| Formula | Space group | Method | Calculated E_gap [eV] |
|---|---|---|---|
| NbTi3O8 | C2/m | LDA | 0.00 |